We ran r²SCAN+rVV10 on the reaction SiH3CH3(g) → SiH3* + CH3* (dissociative adsorption) at two bonded surface atoms (bare Ge and bare Ge) on otherwise H-terminated Ge(110) (lateral cell area of 1.36 nm²) (remark: not checked against measurements) and found that its energy of adsorption before reaction, with negative values for bound states is -0.42 eV and its reaction energy relative to the separated reactants is -1.51 eV.
We ran HSE06-D3(BJ)//r²SCAN+rVV10 on the etch step (*Si)SiF3 + HF(g) → *SiH + SiF4(g) (HF breaking the last Si-Si back bond; once the site has reacted with 2 HF) on (100)-oriented Si₀.₅Ge₀.₅ with a 2×1 surface whose dimer atoms each carry one H (site: Si, initial bonds (Å): F 1.58, F 1.59, F 1.59, Si 2.33, bond broken: 2.33 Å, cell area: 1.22 nm²) (remark: not checked against measurements; one random arrangement of the alloy) and found that its energy change on adsorption of the intact reactant (negative if bound) is -0.23 eV.
When the reaction O-HfCl3* + H2O → O-HfCl2(OH)* + HCl (co-reactant's ligand exchange; following O-H* + HfCl4 → O-HfCl3* + HCl; the grafted Hf is bonded to one O and one OH of the surface) on non-crystalline HfO₂ with 6.7 surface OH per nm² (lateral cell area of 1.19 nm²) is calculated with RPBE//r²SCAN+rVV10 (remark: not checked against measurements; one patch of a glass that a learned potential made), the energy of adsorption before reaction, with negative values for bound states is -0.33 eV, the ΔE_rxn from the separated reactants to the separated products is 0.39 eV, the E(separated products, best site found) − E(separated reactants) is 0.09 eV, the E_rxn with the gaseous product still adsorbed, relative to the separated reactants is 0.15 eV and the E_des (product) is 0.24 eV.
When the etch step (*Si)(*SiH)2SiH + HF(g) → (*Si)(*SiH)2SiF + H2(g) (HF replacing H) on Si(110) with a single hydrogen atom chemisorbed on each first-layer silicon atom (1.25 nm² slab model) is calculated with HSE06-D3(BJ)//r²SCAN+rVV10 (remark: not checked against measurements), the energy change on adsorption of the intact reactant (negative if bound) is -0.12 eV, the ΔE (separated reactants → separated products) is -0.83 eV, the energy of reaction from infinitely separated reactants to surface-bound products prior to desorption is -0.87 eV and the energy required to desorb the volatile reaction product is 0.04 eV.
When the reaction Zn(C2H5)2(g) + NH2* → NH(ZnC2H5)* + C2H6(g) (exchange with a surface group; the two bonds swap partners) at a surface Ga atom on otherwise clean GaN(101̄0) surface (adjacent N-H group, surface supercell of 1.32 nm²) is calculated with r²SCAN+rVV10 (remark: not checked against measurements), the energy of adsorption before reaction, with negative values for bound states is -1.40 eV, the ΔE_rxn from the separated reactants to the separated products is -1.70 eV, the E_rxn with the gaseous product still adsorbed, relative to the separated reactants is -2.10 eV and the E_des (product) is 0.40 eV.
When the etch step (*O)3SiCl + H2O(g) → (*O)2SiCl(OH) + *OH (H2O breaking the Si-O back bond) on α-cristobalite SiO₂(101) surface with 4.9 single silanols/nm² (1.63 nm² slab model) is calculated with HSE06-D3(BJ)//r²SCAN+rVV10 (remark: not checked against measurements), the energy change on adsorption of the intact reactant (negative if bound) is -0.62 eV, the reaction energy from separated reactants to product is 0.01 eV and the reaction energy from separated reactants to product at the most favorable site found is -0.07 eV.
We ran r²SCAN+rVV10 on the reaction O-H* + AlMe2(OiPr) → O-AlMe(OiPr)* + CH4 (first ligand exchange) on (0001)-oriented α-Al₂O₃ with a hydroxylated surface, 15.3 bridge-bonded OH per nm² (lateral cell area of 1.37 nm²) (remark: not checked against measurements) and found that its energy of adsorption before reaction, with negative values for bound states is -2.24 eV, its ΔE_rxn from the separated reactants to the separated products is -2.61 eV, its E(separated products, best site found) − E(separated reactants) is -3.03 eV, its E_rxn with the gaseous product still adsorbed, relative to the separated reactants is -2.78 eV and its E_des (product) is 0.16 eV.
When the reaction Si2H6(g) → Si2H5* + H* (dissociative adsorption) at the two atoms of one dimer (bare Ge and bare Ge) on adsorbate-free Si₀.₇₅Ge₀.₂₅(001)-(2×1) with its in-plane lattice constrained to that of Si (−1.0%) (lateral cell area of 2.36 nm²) is calculated with r²SCAN+rVV10 (remark: not checked against measurements; one random arrangement of the alloy), the energy of adsorption before reaction, with negative values for bound states is -0.59 eV and the reaction energy relative to the separated reactants is -1.91 eV.